Relaxed structures from a DFT study of these cases:
- a 2-atom Co cluster on bare monoclinic ZrO2(-111)
- a single Co adatom on bare monoclinic ZrO2(-111)
- a 3-atom Co cluster on bare monoclinic ZrO2(-111)
- a 4-atom Co cluster on bare monoclinic ZrO2(-111)
- a 5-atom Co cluster on bare monoclinic ZrO2(-111)
- a 6-atom Co cluster on bare monoclinic ZrO2(-111)

They can include metastable forms and reference structures, such as a clean host or a free molecule. Learned potentials proposed many of the starting structures, and made any amorphous part.

A slab (Co5O72Zr36, net moment 9 μB), relaxed in rev-vdW-DF2 with the first 36 atoms held:
113
Lattice="11.9703 0 0 -4.9808 11.1149 0 0 0 27.3" pbc="T T F"
O 8.003 3.232 2
O 2.352 6.937 2
O -3.298 10.642 2
O 10.682 0.442 2.446
O 5.032 4.147 2.446
O -0.619 7.852 2.446
O 4.436 0.532 2.537
O -1.214 4.237 2.537
O 5.106 7.942 2.537
O 8.232 0.659 2.926
Zr 9.528 2.347 2.899
O 2.582 4.364 2.926
Zr 3.877 6.052 2.899
O -3.069 8.069 2.926
Zr -1.773 9.757 2.899
O 1.8 2.027 3.142
O 8.12 5.732 3.142
O 2.47 9.437 3.142
Zr 3.832 2.599 3.155
Zr -1.819 6.304 3.155
Zr 4.501 10.009 3.155
Zr 6.307 0.128 3.431
Zr 0.589 0.353 3.428
Zr 0.657 3.833 3.431
Zr 6.909 4.058 3.428
Zr 6.976 7.538 3.431
Zr 1.258 7.762 3.428
O 5.876 2.143 3.948
O 0.226 5.848 3.948
O 6.546 9.553 3.948
O -0.562 2.257 4.149
O 5.758 5.962 4.149
O 0.108 9.667 4.149
O 8.593 3.098 4.498
O 2.943 6.803 4.498
O -2.708 10.508 4.498
O 4.434 10.368 5.132
O 3.768 2.941 5.153
O -1.884 6.66 5.155
O 6.686 0.218 5.516
O 1.047 3.917 5.52
O 7.364 7.605 5.526
O 0.237 0.309 5.749
O 6.568 4.012 5.747
O 0.91 7.703 5.754
Zr 5.532 2.058 6.061
Zr -0.12 5.777 6.054
Zr 6.22 9.48 6.075
O -1.406 4.174 6.21
O 4.927 7.87 6.249
O 4.255 0.469 6.269
Zr -0.279 2.291 6.298
Zr 6.045 5.998 6.306
Zr 0.403 9.703 6.321
Zr 8.613 3.601 6.509
Zr 2.96 7.302 6.523
Zr -2.7 10.973 6.549
O 9.736 1.738 6.621
O 4.076 5.417 6.578
O -1.552 9.123 6.594
Zr 8.449 0.119 6.76
Zr 2.805 3.833 6.768
Zr -2.856 7.57 6.81
O 1.786 1.875 7.092
O 8.102 5.596 7.125
O 2.456 9.294 7.078
O 7.288 1.98 7.321
O 1.64 5.665 7.334
O -3.997 9.393 7.29
O 5.175 10.367 7.632
O 4.587 2.968 7.705
O -1.078 6.626 7.703
O -0.222 2.839 8.334
O 6.011 6.347 8.373
O 0.395 10.107 8.36
O 8.894 3.639 8.67
O 3.27 7.312 8.667
O -2.386 11.072 8.727
O 8.085 0.035 8.892
O 2.478 3.72 8.895
O -3.178 7.474 8.915
Zr 1.501 1.816 9.315
Zr 7.79 5.527 9.347
O 0.08 0.213 9.429
Zr 7.666 2.062 9.403
Zr 2.039 5.738 9.416
Zr 2.06 9.216 9.411
O 6.289 8.892 9.55
Zr -3.71 9.503 9.6
Zr 4.543 3.331 9.698
Zr -1.115 6.932 9.696
O 0.928 7.504 9.749
Zr 5.08 10.659 9.66
O 6.571 3.895 9.807
O 5.735 1.548 9.884
Zr -1.23 3.518 9.916
Zr 5.07 7.264 9.912
O 0.136 5.151 9.97
Zr -0.506 10.954 10.015
O 9.51 1.676 10.316
O 3.909 5.357 10.336
O -1.433 8.939 10.269
O -2.348 5.382 10.395
O 3.939 9.091 10.429
O 3.308 1.855 10.567
O 0.241 2.512 10.902
O 6.741 6.492 10.898
O 1.089 10.114 10.865
Co 0.2 0.629 11.386
Co 2.404 0.566 11.777
Co 7.715 7.85 11.815
Co -2.428 9.414 11.782
Co -4.394 9.867 12.617

A slab (Co5O72Zr36, net moment 9 μB), relaxed in PBEsol with the first 36 atoms held:
113
Lattice="11.9703 0 0 -4.9808 11.1149 0 0 0 27.3" pbc="T T F"
O 8.003 3.232 2
O 2.352 6.937 2
O -3.298 10.642 2
O 10.682 0.442 2.446
O 5.032 4.147 2.446
O -0.619 7.852 2.446
O 4.436 0.532 2.537
O -1.214 4.237 2.537
O 5.106 7.942 2.537
O 8.232 0.659 2.926
Zr 9.528 2.347 2.899
O 2.582 4.364 2.926
Zr 3.877 6.052 2.899
O -3.069 8.069 2.926
Zr -1.773 9.757 2.899
O 1.8 2.027 3.142
O 8.12 5.732 3.142
O 2.47 9.437 3.142
Zr 3.832 2.599 3.155
Zr -1.819 6.304 3.155
Zr 4.501 10.009 3.155
Zr 6.307 0.128 3.431
Zr 0.589 0.353 3.428
Zr 0.657 3.833 3.431
Zr 6.909 4.058 3.428
Zr 6.976 7.538 3.431
Zr 1.258 7.762 3.428
O 5.876 2.143 3.948
O 0.226 5.848 3.948
O 6.546 9.553 3.948
O -0.562 2.257 4.149
O 5.758 5.962 4.149
O 0.108 9.667 4.149
O 8.593 3.098 4.498
O 2.943 6.803 4.498
O -2.708 10.508 4.498
O 3.771 2.941 5.133
O -1.888 6.655 5.123
O 4.442 10.345 5.137
O 6.691 0.211 5.502
O 1.031 3.894 5.509
O 7.357 7.628 5.506
O 0.253 0.307 5.725
O 6.564 4.001 5.731
O 0.907 7.724 5.715
Zr 5.537 2.057 6.033
Zr -0.119 5.776 6.047
Zr 6.21 9.469 6.037
O 4.245 0.468 6.19
O -1.393 4.163 6.246
O 4.935 7.879 6.23
Zr -0.275 2.286 6.287
Zr 6.05 5.998 6.3
Zr 0.39 9.698 6.276
Zr 8.606 3.599 6.499
Zr 2.963 7.304 6.502
Zr -2.687 11.021 6.504
O 9.72 1.718 6.555
O 4.096 5.423 6.578
O -1.565 9.151 6.605
Zr 8.454 0.13 6.742
Zr 2.806 3.848 6.743
Zr -2.846 7.539 6.752
O 1.77 1.894 7.102
O 8.094 5.594 7.059
O 2.446 9.296 7.054
O 1.669 5.7 7.202
O 7.29 1.96 7.292
O -4.005 9.398 7.29
O 4.578 2.929 7.648
O -1.14 6.663 7.61
O 5.258 10.395 7.656
O -0.325 2.615 8.344
O 6.024 6.386 8.335
O 0.445 10.251 8.296
O 8.867 3.614 8.628
O 3.323 7.391 8.663
O -2.418 11.057 8.652
O 8.127 0.028 8.847
O 2.479 3.755 8.825
O -3.22 7.454 8.86
Zr 7.704 5.508 9.344
O 0.785 7.589 9.345
Zr 2.141 9.228 9.31
Zr 1.448 1.866 9.36
Zr 7.665 2.031 9.363
Zr 2.04 5.796 9.35
Zr -3.628 9.489 9.36
O 0.006 5.168 9.505
Zr 4.527 3.225 9.629
Zr -1.221 6.969 9.641
Zr 5.217 10.768 9.63
O 6.551 3.804 9.702
O 0.254 0.211 9.809
Zr -1.286 3.547 9.843
O 6.393 8.968 9.819
O 5.78 1.444 9.927
Zr -0.541 10.89 9.883
Zr 5.156 7.27 9.978
O -1.795 9.085 10.243
O 3.307 1.709 10.333
O 9.554 1.673 10.264
O 4.062 5.206 10.283
O -2.372 5.386 10.329
O 3.994 9.344 10.52
O 0.44 2.961 10.837
O 6.71 6.389 10.802
O 0.902 9.828 10.808
Co 1.167 7.444 11.258
Co 0.768 4.865 11.378
Co 3.083 5.98 11.722
Co 3.197 8.168 11.821
Co 1.364 6.237 13.034

A slab (Co5O72Zr36, net moment 9 μB), relaxed in rev-vdW-DF2 with the first 36 atoms held:
113
Lattice="11.9703 0 0 -4.9808 11.1149 0 0 0 27.3" pbc="T T F"
O 8.003 3.232 2
O 2.352 6.937 2
O -3.298 10.642 2
O 10.682 0.442 2.446
O 5.032 4.147 2.446
O -0.619 7.852 2.446
O 4.436 0.532 2.537
O -1.214 4.237 2.537
O 5.106 7.942 2.537
O 8.232 0.659 2.926
Zr 9.528 2.347 2.899
O 2.582 4.364 2.926
Zr 3.877 6.052 2.899
O -3.069 8.069 2.926
Zr -1.773 9.757 2.899
O 1.8 2.027 3.142
O 8.12 5.732 3.142
O 2.47 9.437 3.142
Zr 3.832 2.599 3.155
Zr -1.819 6.304 3.155
Zr 4.501 10.009 3.155
Zr 6.307 0.128 3.431
Zr 0.589 0.353 3.428
Zr 0.657 3.833 3.431
Zr 6.909 4.058 3.428
Zr 6.976 7.538 3.431
Zr 1.258 7.762 3.428
O 5.876 2.143 3.948
O 0.226 5.848 3.948
O 6.546 9.553 3.948
O -0.562 2.257 4.149
O 5.758 5.962 4.149
O 0.108 9.667 4.149
O 8.593 3.098 4.498
O 2.943 6.803 4.498
O -2.708 10.508 4.498
O 3.767 2.944 5.148
O -1.889 6.657 5.141
O 4.436 10.344 5.153
O 6.697 0.21 5.518
O 1.038 3.899 5.525
O 7.362 7.629 5.521
O 0.248 0.304 5.745
O 0.905 7.722 5.739
O 6.559 3.999 5.753
Zr 5.539 2.062 6.053
Zr -0.114 5.779 6.069
Zr 6.21 9.473 6.059
O 4.247 0.467 6.22
Zr -0.277 2.285 6.311
O -1.393 4.163 6.269
Zr 6.05 5.998 6.327
O 4.931 7.879 6.259
Zr 0.393 9.698 6.307
Zr 8.605 3.593 6.52
Zr 2.959 7.3 6.53
Zr -2.688 11.013 6.524
O 9.719 1.712 6.572
O 4.091 5.419 6.601
O -1.567 9.143 6.623
Zr 8.451 0.116 6.775
Zr 2.801 3.84 6.775
Zr -2.848 7.529 6.779
O 1.774 1.89 7.125
O 8.099 5.59 7.086
O 2.446 9.291 7.096
O 7.284 1.955 7.33
O 1.657 5.698 7.26
O -4.012 9.392 7.328
O 4.58 2.924 7.688
O -1.124 6.658 7.661
O 5.264 10.39 7.699
O -0.328 2.601 8.385
O 6.019 6.374 8.377
O 0.419 10.209 8.351
O 8.882 3.607 8.662
O 3.31 7.383 8.718
O -2.424 11.055 8.688
O 8.124 0.021 8.896
O 2.474 3.744 8.878
O -3.221 7.446 8.902
Zr 1.451 1.844 9.408
Zr 7.668 2.028 9.414
Zr 7.702 5.509 9.404
Zr 2.046 5.78 9.423
Zr 2.125 9.23 9.401
Zr -3.633 9.48 9.413
O 0.778 7.587 9.499
O 0.016 5.149 9.599
Zr 4.528 3.22 9.681
Zr -1.229 6.963 9.699
Zr 5.211 10.758 9.69
O 6.559 3.804 9.768
O 0.252 0.195 9.878
Zr -1.287 3.535 9.901
O 6.389 8.952 9.858
O 5.771 1.449 9.951
Zr 5.143 7.261 10.039
Zr -0.546 10.896 9.955
O 9.547 1.668 10.342
O 4.076 5.208 10.326
O -1.797 9.075 10.321
O 3.299 1.702 10.414
O -2.377 5.38 10.407
O 3.991 9.327 10.589
O 0.43 2.898 10.911
O 6.717 6.393 10.871
O 0.942 9.928 10.887
Co 1.199 7.319 11.408
Co 0.841 4.739 11.528
Co 3.116 5.918 11.84
Co 3.219 8.14 11.94
Co 1.405 6.083 13.209

A slab (Co6O72Zr36, net moment 12 μB), relaxed in r2SCAN+rVV10 with the first 36 atoms held:
114
Lattice="11.9703 0 0 -4.9808 11.1149 0 0 0 27.3" pbc="T T F"
O 8.003 3.232 2
O 2.352 6.937 2
O -3.298 10.642 2
O 10.682 0.442 2.446
O 5.032 4.147 2.446
O -0.619 7.852 2.446
O 4.436 0.532 2.537
O -1.214 4.237 2.537
O 5.106 7.942 2.537
O 8.232 0.659 2.926
Zr 9.528 2.347 2.899
O 2.582 4.364 2.926
Zr 3.877 6.052 2.899
O -3.069 8.069 2.926
Zr -1.773 9.757 2.899
O 1.8 2.027 3.142
O 8.12 5.732 3.142
O 2.47 9.437 3.142
Zr 3.832 2.599 3.155
Zr -1.819 6.304 3.155
Zr 4.501 10.009 3.155
Zr 6.307 0.128 3.431
Zr 0.589 0.353 3.428
Zr 0.657 3.833 3.431
Zr 6.909 4.058 3.428
Zr 6.976 7.538 3.431
Zr 1.258 7.762 3.428
O 5.876 2.143 3.948
O 0.226 5.848 3.948
O 6.546 9.553 3.948
O -0.562 2.257 4.149
O 5.758 5.962 4.149
O 0.108 9.667 4.149
O 8.593 3.098 4.498
O 2.943 6.803 4.498
O -2.708 10.508 4.498
O 3.771 2.962 5.146
O -1.879 6.663 5.127
O 4.444 10.353 5.143
O 6.691 0.222 5.511
O 1.045 3.904 5.522
O 7.357 7.625 5.51
O 0.246 0.301 5.735
O 6.563 4.004 5.747
O 0.909 7.719 5.733
Zr 5.526 2.076 6.052
Zr -0.099 5.776 6.069
Zr 6.207 9.469 6.053
O 4.241 0.469 6.183
O -1.384 4.161 6.238
Zr -0.274 2.289 6.291
Zr 6.056 5.997 6.311
O 4.926 7.884 6.259
Zr 0.384 9.702 6.283
Zr 8.619 3.601 6.508
Zr 2.954 7.286 6.517
Zr -2.684 11.01 6.496
O 9.727 1.718 6.568
O 4.105 5.433 6.598
O -1.561 9.143 6.616
Zr 8.452 0.141 6.741
Zr 2.801 3.866 6.794
Zr -2.848 7.523 6.754
O 1.773 1.882 7.091
O 8.133 5.581 7.058
O 2.45 9.304 7.051
O 7.293 1.979 7.313
O 1.67 5.699 7.274
O -4.006 9.385 7.306
O -1.143 6.652 7.621
O 4.553 2.919 7.684
O 5.252 10.385 7.679
O 6.151 6.459 8.32
O 0.452 10.286 8.301
O -0.324 2.621 8.357
O -2.407 11.044 8.644
O 8.901 3.63 8.663
O 3.242 7.424 8.684
O 8.128 0.042 8.855
O 2.411 3.732 8.869
O -3.192 7.443 8.893
Zr 1.465 1.807 9.311
O 0.774 7.636 9.343
Zr 2.16 9.252 9.267
Zr 7.678 2.047 9.393
Zr 7.744 5.495 9.375
Zr -3.623 9.468 9.379
Zr 1.978 5.796 9.524
O 0.005 5.187 9.559
Zr -1.198 6.962 9.649
Zr 4.513 3.255 9.679
O 6.569 3.825 9.737
Zr 5.206 10.748 9.66
O 0.252 0.174 9.781
O 4.16 5.308 9.834
O 6.412 8.953 9.838
O 5.783 1.466 9.94
Zr -1.216 3.558 9.891
Zr 5.077 7.322 9.87
Zr -0.553 10.944 9.883
O 9.561 1.657 10.294
O -1.76 9.097 10.277
O 3.29 1.672 10.353
O -2.36 5.388 10.394
O 3.963 9.248 10.441
O 0.946 9.933 10.849
O 0.443 2.792 10.864
O 6.733 6.364 10.906
Co 0.912 8.068 11.36
Co 3.566 5.459 11.721
Co 1.71 3.946 11.8
Co 3.331 7.721 11.998
Co 5.472 6.498 12.311
Co 1.567 6.182 12.436

A slab (Co6O72Zr36, net moment 12 μB), relaxed in r2SCAN+rVV10 with the first 36 atoms held:
114
Lattice="11.9703 0 0 -4.9808 11.1149 0 0 0 27.3" pbc="T T F"
O 8.003 3.232 2
O 2.352 6.937 2
O -3.298 10.642 2
O 10.682 0.442 2.446
O 5.032 4.147 2.446
O -0.619 7.852 2.446
O 4.436 0.532 2.537
O -1.214 4.237 2.537
O 5.106 7.942 2.537
O 8.232 0.659 2.926
Zr 9.528 2.347 2.899
O 2.582 4.364 2.926
Zr 3.877 6.052 2.899
O -3.069 8.069 2.926
Zr -1.773 9.757 2.899
O 1.8 2.027 3.142
O 8.12 5.732 3.142
O 2.47 9.437 3.142
Zr 3.832 2.599 3.155
Zr -1.819 6.304 3.155
Zr 4.501 10.009 3.155
Zr 6.307 0.128 3.431
Zr 0.589 0.353 3.428
Zr 0.657 3.833 3.431
Zr 6.909 4.058 3.428
Zr 6.976 7.538 3.431
Zr 1.258 7.762 3.428
O 5.876 2.143 3.948
O 0.226 5.848 3.948
O 6.546 9.553 3.948
O -0.562 2.257 4.149
O 5.758 5.962 4.149
O 0.108 9.667 4.149
O 8.593 3.098 4.498
O 2.943 6.803 4.498
O -2.708 10.508 4.498
O 3.769 2.935 5.148
O -1.875 6.665 5.143
O 4.431 10.37 5.112
O 6.678 0.218 5.506
O 1.049 3.917 5.516
O 7.364 7.604 5.52
O 0.243 0.313 5.734
O 6.572 4.013 5.737
O 0.916 7.706 5.741
Zr -0.113 5.779 6.043
Zr 5.532 2.061 6.052
Zr 6.224 9.482 6.069
O -1.401 4.179 6.184
O 4.933 7.865 6.235
O 4.264 0.469 6.284
Zr -0.279 2.285 6.287
Zr 6.044 5.994 6.296
Zr 0.403 9.698 6.308
Zr 8.624 3.612 6.49
Zr 2.972 7.314 6.51
Zr -2.693 10.979 6.541
O 9.738 1.746 6.62
O 4.073 5.421 6.573
O -1.545 9.127 6.584
Zr 8.45 0.118 6.729
Zr 2.804 3.836 6.757
Zr -2.856 7.579 6.786
O 1.789 1.873 7.088
O 8.115 5.604 7.09
O 2.454 9.299 7.058
O 7.292 1.985 7.3
O 1.654 5.687 7.32
O -3.978 9.404 7.266
O 5.153 10.365 7.561
O 4.587 2.982 7.685
O -1.076 6.635 7.67
O -0.214 2.877 8.3
O 6.019 6.3 8.352
O 0.41 10.081 8.356
O 8.883 3.659 8.642
O 3.282 7.364 8.678
O -2.389 11.046 8.73
O 8.08 0.033 8.877
O 2.478 3.728 8.874
O -3.182 7.483 8.886
O 0.087 0.231 9.312
Zr 1.475 1.812 9.304
Zr 7.796 5.519 9.302
Zr 7.653 2.072 9.364
Zr 2.054 5.754 9.39
O 6.293 8.875 9.381
Zr 2.071 9.232 9.399
Zr -1.1 6.947 9.644
Zr -3.731 9.502 9.576
Zr 5.1 10.738 9.598
Zr 4.531 3.328 9.667
O 0.941 7.52 9.726
O 5.718 1.536 9.834
O 6.571 3.877 9.778
Zr -1.224 3.557 9.865
O 0.153 5.171 9.933
Zr 5.108 7.276 9.889
Zr -0.512 10.947 9.982
O 9.526 1.716 10.235
O -1.457 8.928 10.222
O -2.33 5.409 10.346
O 3.919 5.354 10.287
O 3.283 1.831 10.515
O 3.995 9.11 10.534
O 6.751 6.448 10.846
O 1.08 10.111 10.844
O 0.231 2.525 10.853
Co -0.127 0.67 11.376
Co 2.371 0.549 11.75
Co 7.476 7.888 11.836
Co -2.336 9.286 11.867
Co 5.378 9.61 11.951
Co -4.334 10.028 12.53

A slab (Co6O72Zr36, net moment 12 μB), relaxed in r2SCAN+rVV10 with the first 36 atoms held:
114
Lattice="11.9703 0 0 -4.9808 11.1149 0 0 0 27.3" pbc="T T F"
O 8.003 3.232 2
O 2.352 6.937 2
O -3.298 10.642 2
O 10.682 0.442 2.446
O 5.032 4.147 2.446
O -0.619 7.852 2.446
O 4.436 0.532 2.537
O -1.214 4.237 2.537
O 5.106 7.942 2.537
O 8.232 0.659 2.926
Zr 9.528 2.347 2.899
O 2.582 4.364 2.926
Zr 3.877 6.052 2.899
O -3.069 8.069 2.926
Zr -1.773 9.757 2.899
O 1.8 2.027 3.142
O 8.12 5.732 3.142
O 2.47 9.437 3.142
Zr 3.832 2.599 3.155
Zr -1.819 6.304 3.155
Zr 4.501 10.009 3.155
Zr 6.307 0.128 3.431
Zr 0.589 0.353 3.428
Zr 0.657 3.833 3.431
Zr 6.909 4.058 3.428
Zr 6.976 7.538 3.431
Zr 1.258 7.762 3.428
O 5.876 2.143 3.948
O 0.226 5.848 3.948
O 6.546 9.553 3.948
O -0.562 2.257 4.149
O 5.758 5.962 4.149
O 0.108 9.667 4.149
O 8.593 3.098 4.498
O 2.943 6.803 4.498
O -2.708 10.508 4.498
O 3.773 2.965 5.143
O -1.879 6.666 5.128
O 4.445 10.355 5.141
O 6.693 0.222 5.511
O 1.045 3.903 5.521
O 7.359 7.625 5.511
O 0.246 0.301 5.733
O 6.565 4.008 5.745
O 0.908 7.721 5.732
Zr 5.527 2.079 6.052
Zr -0.099 5.777 6.069
Zr 6.21 9.469 6.052
O 4.243 0.47 6.179
O -1.384 4.163 6.236
Zr -0.274 2.289 6.288
Zr 6.054 6.001 6.313
O 4.925 7.885 6.252
Zr 0.385 9.703 6.282
Zr 8.62 3.603 6.508
Zr 2.953 7.285 6.517
Zr -2.681 11.011 6.495
O 9.728 1.719 6.563
O 4.105 5.434 6.597
O -1.56 9.143 6.618
Zr 8.453 0.143 6.737
Zr 2.801 3.867 6.79
Zr -2.846 7.523 6.756
O 1.774 1.881 7.088
O 8.129 5.583 7.067
O 2.452 9.303 7.051
O 7.294 1.983 7.31
O 1.667 5.701 7.271
O -4.003 9.386 7.306
O -1.143 6.645 7.624
O 4.551 2.914 7.683
O 5.253 10.381 7.676
O -0.314 2.64 8.348
O 6.15 6.483 8.323
O 0.457 10.294 8.299
O -2.394 11.047 8.644
O 8.909 3.631 8.661
O 3.243 7.417 8.683
O 8.128 0.047 8.848
O 2.412 3.736 8.86
O -3.186 7.446 8.895
Zr 1.472 1.807 9.302
O 0.78 7.639 9.346
Zr 2.169 9.253 9.26
Zr 7.681 2.049 9.389
Zr 7.745 5.503 9.374
Zr -3.617 9.469 9.378
Zr 1.989 5.795 9.526
O 0.011 5.189 9.575
Zr 4.515 3.26 9.684
O 6.573 3.83 9.721
Zr -1.189 6.964 9.652
Zr 5.213 10.755 9.652
O 0.257 0.177 9.76
O 4.164 5.312 9.835
O 5.785 1.47 9.944
Zr -1.214 3.556 9.886
Zr 5.077 7.335 9.877
O 6.426 8.958 9.858
Zr -0.545 10.946 9.884
O 9.563 1.657 10.293
O -1.753 9.099 10.279
O 3.287 1.678 10.359
O -2.361 5.391 10.391
O 3.976 9.246 10.406
O 0.956 9.929 10.845
O 0.443 2.775 10.859
O 6.727 6.363 10.908
Co 0.943 8.07 11.37
Co 3.594 5.364 11.736
Co 1.776 3.837 11.801
Co 3.279 7.608 12.05
Co 5.472 6.466 12.315
Co 1.53 6.091 12.353

A slab (Co6O72Zr36, net moment 12 μB), relaxed in r2SCAN+rVV10 with the first 36 atoms held:
114
Lattice="11.9703 0 0 -4.9808 11.1149 0 0 0 27.3" pbc="T T F"
O 8.003 3.232 2
O 2.352 6.937 2
O -3.298 10.642 2
O 10.682 0.442 2.446
O 5.032 4.147 2.446
O -0.619 7.852 2.446
O 4.436 0.532 2.537
O -1.214 4.237 2.537
O 5.106 7.942 2.537
O 8.232 0.659 2.926
Zr 9.528 2.347 2.899
O 2.582 4.364 2.926
Zr 3.877 6.052 2.899
O -3.069 8.069 2.926
Zr -1.773 9.757 2.899
O 1.8 2.027 3.142
O 8.12 5.732 3.142
O 2.47 9.437 3.142
Zr 3.832 2.599 3.155
Zr -1.819 6.304 3.155
Zr 4.501 10.009 3.155
Zr 6.307 0.128 3.431
Zr 0.589 0.353 3.428
Zr 0.657 3.833 3.431
Zr 6.909 4.058 3.428
Zr 6.976 7.538 3.431
Zr 1.258 7.762 3.428
O 5.876 2.143 3.948
O 0.226 5.848 3.948
O 6.546 9.553 3.948
O -0.562 2.257 4.149
O 5.758 5.962 4.149
O 0.108 9.667 4.149
O 8.593 3.098 4.498
O 2.943 6.803 4.498
O -2.708 10.508 4.498
O 3.774 2.945 5.145
O -1.876 6.671 5.144
O 4.439 10.381 5.113
O 6.68 0.218 5.509
O 1.049 3.919 5.513
O 7.367 7.61 5.518
O 0.243 0.31 5.739
O 6.571 4.015 5.734
O 0.914 7.709 5.741
Zr -0.118 5.782 6.04
Zr 5.532 2.059 6.05
Zr 6.228 9.483 6.068
O -1.402 4.177 6.176
O 4.932 7.866 6.213
O 4.258 0.47 6.267
Zr -0.278 2.287 6.289
Zr 6.046 5.997 6.282
Zr 0.401 9.701 6.311
Zr 8.624 3.616 6.49
Zr 2.973 7.317 6.505
Zr -2.698 10.976 6.549
O 9.744 1.741 6.637
O 4.08 5.423 6.585
O -1.551 9.131 6.595
Zr 8.451 0.116 6.729
Zr 2.803 3.839 6.75
Zr -2.862 7.584 6.797
O 1.792 1.878 7.08
O 8.112 5.608 7.088
O 2.463 9.298 7.056
O 7.294 1.993 7.292
O 1.65 5.686 7.312
O -3.995 9.399 7.294
O 5.149 10.326 7.582
O 4.582 2.97 7.68
O -1.085 6.63 7.672
O -0.203 2.897 8.295
O 6.044 6.375 8.334
O 0.431 10.113 8.342
O 8.896 3.672 8.639
O 3.284 7.351 8.664
O -2.376 11.064 8.729
O 8.077 0.054 8.871
O 2.484 3.739 8.867
O -3.182 7.493 8.897
O 0.102 0.248 9.281
Zr 1.483 1.824 9.298
Zr 7.813 5.54 9.308
Zr 7.658 2.089 9.355
Zr 2.046 5.757 9.379
Zr 2.091 9.24 9.4
Zr -1.099 6.959 9.642
O 6.303 8.911 9.573
Zr -3.689 9.534 9.633
Zr 5.098 10.779 9.596
Zr 4.538 3.334 9.656
O 6.566 3.901 9.729
O 0.946 7.53 9.703
O 5.736 1.559 9.855
Zr -1.216 3.566 9.864
O 0.155 5.184 9.938
Zr 5.09 7.232 9.868
Zr -0.493 10.962 9.975
O 9.529 1.733 10.237
O -1.434 8.949 10.166
O 3.927 5.365 10.284
O -2.327 5.413 10.353
O 3.295 1.851 10.503
O 3.996 9.118 10.491
O 0.244 2.542 10.85
O 6.753 6.437 10.849
O 1.086 10.108 10.839
Co -0.046 0.679 11.356
Co 5.756 9.407 11.658
Co 2.455 0.556 11.757
Co 7.68 7.783 11.854
Co -2.204 9.238 11.89
Co -4.186 10.046 12.502

A slab (Co6O72Zr36, net moment 12 μB), relaxed in r2SCAN+rVV10 with the first 36 atoms held:
114
Lattice="11.9703 0 0 -4.9808 11.1149 0 0 0 27.3" pbc="T T F"
O 8.003 3.232 2
O 2.352 6.937 2
O -3.298 10.642 2
O 10.682 0.442 2.446
O 5.032 4.147 2.446
O -0.619 7.852 2.446
O 4.436 0.532 2.537
O -1.214 4.237 2.537
O 5.106 7.942 2.537
O 8.232 0.659 2.926
Zr 9.528 2.347 2.899
O 2.582 4.364 2.926
Zr 3.877 6.052 2.899
O -3.069 8.069 2.926
Zr -1.773 9.757 2.899
O 1.8 2.027 3.142
O 8.12 5.732 3.142
O 2.47 9.437 3.142
Zr 3.832 2.599 3.155
Zr -1.819 6.304 3.155
Zr 4.501 10.009 3.155
Zr 6.307 0.128 3.431
Zr 0.589 0.353 3.428
Zr 0.657 3.833 3.431
Zr 6.909 4.058 3.428
Zr 6.976 7.538 3.431
Zr 1.258 7.762 3.428
O 5.876 2.143 3.948
O 0.226 5.848 3.948
O 6.546 9.553 3.948
O -0.562 2.257 4.149
O 5.758 5.962 4.149
O 0.108 9.667 4.149
O 8.593 3.098 4.498
O 2.943 6.803 4.498
O -2.708 10.508 4.498
O 3.777 2.964 5.142
O -1.888 6.668 5.111
O 4.441 10.349 5.147
O 6.7 0.212 5.516
O 1.045 3.9 5.519
O 7.348 7.629 5.506
O 0.251 0.308 5.737
O 6.566 4.003 5.74
O 0.913 7.724 5.734
Zr 5.538 2.075 6.042
Zr -0.095 5.778 6.068
Zr 6.203 9.471 6.052
O 4.249 0.475 6.179
O -1.387 4.161 6.23
Zr -0.275 2.291 6.293
Zr 6.053 5.995 6.307
O 4.933 7.879 6.275
Zr 0.391 9.697 6.287
Zr 8.624 3.61 6.51
Zr 2.958 7.275 6.54
Zr -2.677 11.023 6.49
O 9.724 1.717 6.574
O 4.107 5.423 6.589
O -1.562 9.157 6.622
Zr -2.851 7.529 6.728
Zr 8.455 0.132 6.754
Zr 2.794 3.875 6.785
O 1.796 1.901 7.089
O 8.105 5.595 7.06
O 2.46 9.284 7.087
O 7.305 1.983 7.317
O 1.672 5.7 7.265
O -4.009 9.396 7.299
O -1.166 6.658 7.561
O 4.572 2.927 7.668
O 5.254 10.384 7.685
O -0.296 2.609 8.347
O 0.46 10.294 8.297
O 6.066 6.394 8.353
O -2.414 11.072 8.64
O 8.936 3.661 8.676
O 3.264 7.343 8.73
O 8.129 0.027 8.871
O 2.47 3.781 8.884
O -3.217 7.447 8.877
Zr 1.479 1.818 9.299
O 0.761 7.647 9.31
Zr 2.146 9.227 9.301
Zr 7.705 2.052 9.386
O -0.023 5.176 9.384
Zr 7.725 5.532 9.397
Zr -3.646 9.484 9.362
Zr 4.55 3.247 9.64
Zr 1.929 5.802 9.58
Zr -1.215 7.033 9.597
O 6.59 3.821 9.708
Zr 5.203 10.742 9.665
O 0.25 0.178 9.764
O 5.806 1.472 9.936
Zr -1.21 3.574 9.884
O 6.394 8.953 9.85
Zr -0.553 10.971 9.862
Zr 5.14 7.246 9.978
O 4.194 5.228 10.212
O -1.772 9.131 10.235
O 3.321 1.707 10.343
O 9.572 1.652 10.286
O -2.323 5.408 10.53
O 3.952 9.246 10.508
O 0.433 2.744 10.842
O 6.727 6.399 10.843
O 0.903 9.941 10.85
Co 0.538 8.088 11.374
Co 1.161 4.188 11.824
Co 3.045 7.964 11.753
Co 3.33 5.574 11.875
Co -0.939 5.91 11.959
Co 1.321 6.328 12.507
